formula & system & theory & remark & Bader atomic charge q(Si) in the electronic ground state [e] & Bader charge of Si with the core hole (hole charge included) [e] \\
\hline
β-Si3N4(0001) with 6.0 NH2 and 6.0 NH per nm² & surface Si atom (bonded to 3 N, and to F of the adsorbate; 1.5 Å below the adsorbate-free surface's top heavy atom) beside reacted MoF6 (split into F5H2MoN (with NH2 from the slab, with no bond to the surface) and F (on Si)), coverage 0.67 per nm² & r2SCAN on r2SCAN+rVV10 geometries & other products may be lower & 3.13 & 3.21 \\